DFT results

Ni2FeOF5 (I41md) was studied in r2SCAN+U, where its largest altermagnetic band splitting equals 0.45 eV, its average AM spin splitting equals 0.101 eV and its E(lowest non-altermagnetic order) − E(lowest altermagnetic order) equals 0.3 meV per magnetic atom.